Si(100)-(2×1), with one H on each dimer atom, band of the rock of CH3 bonded to Al (the highest in wavenumber of 3 such; one mode per cell) at the reacting site after the step Si-H* + AlMe3 → Si-AlMe2* + CH4, 1.2 nm² cell by r2SCAN+rVV10 (remark: the product may have lower forms) → harmonic vibrational frequency 729 cm-1, ω_harm (D in place of H) 605 cm-1
(101) surface of α-cristobalite SiO2 with 4.9 Q³ silanols/nm², band of the O-H stretch of OH bonded to Si (2 modes per cell) at the reacting site before the step O-H* + Si(nPr)Cl3 → O-SiCl3* + C3H8, 1.6 nm² cell by rev-vdW-DF2 (remark: such values missed their lab check in r2SCAN+rVV10) → intensity-weighted mean harmonic frequency 3622 cm-1